{"compound": "one P atom on free-standing monolayer 1H-WS2 with two S vacancies, one in each face and as close as they can be", "method": "rev-vdW-DF2 on r²SCAN+rVV10 geometries", "remark": "r2SCAN+rVV10 missed the one such barrier measured; bonds of the sheet break open; partly strain, at r2SCAN+rVV10's lattice constant", "transition-state energy E_TS for penetration (isolated-atom reference) [eV]": -1.96, "relative energy of the penetration transition state, pristine-sheet adatom reference [eV]": -1.20}